Calculated properties

At the DFT-PBEsol level, Al-site Co at the coincidence interface of Al3Sc(111) on O-terminated α-quartz SiO2(0001) (one solute atom per 0.87 nm², matched at 3:4 surface cells, rotated by 30°, SiO2 strained by 1.7% and 1.7%) (remark: not checked against measurements; an idealized interface, with no sites tried inside the SiO2; the partner has distorted; a lower structure may exist; the solute relaxes over 1 Å off that site) shows a solute segregation energy to the energetically preferred site from a substitutional site in bulk Al3Sc (negative if bound) of -1.06 eV.

According to DFT (r2SCAN), aluminum on Sc sites in the Al3Sc(111) / Ta-terminated WC-type TaN(0001) coincidence interface (substituting for Sc 3.6 Å from the interface plane, one antisite atom per 0.87 nm², matched at 1:4 surface cells, rotated by 0°, TaN strained by -1.6% and -1.6%) (remark: not checked against measurements; an idealized interface, with no sites tried inside the TaN) has an energy change on moving the solute from a substitutional site in bulk Al3Sc to the segregation site of -0.08 eV.

According to RPBE, P substituting for Sc at the Σ5 (210)[001] symmetric tilt grain boundary in L1_2-Al3Sc (one solute atom per 1.12 nm²) (remark: not checked against measurements; the solute relaxes over 1 Å off that site) has a solute segregation energy to the energetically preferred site from a substitutional site in bulk Al3Sc (negative if bound) of -1.21 eV.

According to DFT (r2SCAN), S substituting for Al at the coincidence interface of Al3Sc(111) with Ru(0001) (substituting for Al 1.4 Å from the interface plane, one solute atom per 0.87 nm², matched at 3:13 surface cells, rotated by 16.1°, Ru strained by 2.7% and 2.7%) (remark: not checked against measurements; an idealized interface, with no sites tried inside the Ru; the two sides sheared, so it depends on the coverage) has an energy change on moving the solute from a substitutional site in bulk Al3Sc to the segregation site of -0.90 eV.

At the DFT-PBEsol level, Cu at the Sc site in the (111)-oriented Al3Sc/TiN coincidence-lattice interface with N-terminated TiN (one solute atom per 0.87 nm², matched at 1:4 surface cells, rotated by 0°, TiN strained by -3.4% and -3.4%) (remark: not checked against measurements; an idealized interface, with no sites tried inside the TiN) shows a solute segregation energy to the energetically preferred site from a substitutional site in bulk Al3Sc (negative if bound) of -0.44 eV.

According to DFT (r2SCAN), the P-for-Al substitution at the coincidence-type interphase boundary between (111)-oriented Al3Sc and (0001)-oriented Ti (substituting for Al 3.6 Å from the interface plane, one solute atom per 0.87 nm², matched at 1:4 surface cells, rotated by 0°, Ti strained by -1.6% and -1.6%) (remark: not checked against measurements; an idealized interface, with no sites tried inside the Ti; a lower structure may exist; a lower, rearranged form isn't counted) has an energy change on moving the solute from a substitutional site in bulk Al3Sc to the segregation site of -0.24 eV.

At the r2SCAN+rVV10 level, Sc substituting for Al at the coincidence interface of Al3Sc(111) with two sheets of graphene (substituting for Al 0.6 Å from the interface plane, one antisite atom per 0.87 nm², matched at 3:16 surface cells, rotated by 30°, graphene strained by 1.8% and 1.8%) (remark: not checked against measurements; an idealized interface, with no sites tried inside the graphene; the antisite atom relaxes over 1 Å off that site) shows an energy change on moving the solute from a substitutional site in bulk Al3Sc to the segregation site of -1.20 eV.